When the etch step *Ga + *NH2 + HBr(g) → *Ga-Br + NH3(g) (HBr turning NH2 into NH3; once the site has reacted with 1 HBr) on GaN(10-10) surface with one OH on every surface Ga atom and one H on every surface N atom (in-plane cell area of 0.99 nm²) is calculated with HSE06-D3(BJ)//r²SCAN+rVV10, the theoretical gap of the thin slab with its surface states (before the step) is 3.83 eV, the highest occupied level of the slab (before the step, relative to vacuum) is -7.50 eV and the lowest unoccupied level of the slab (before the step, relative to vacuum) is -3.68 eV.
When HCOOH(ads) → COOH(ads) + H(ads) on Ru(10-15) with 0.6 nm⁻² of preadsorbed para-cymene (1.69 nm² cell, cymene: p-cymene) is calculated with RPBE//rev-vdW-DF2 (remark: the search may have missed a lower arrangement of the layer), the reverse activation barrier from the separately adsorbed products is 0.92 eV.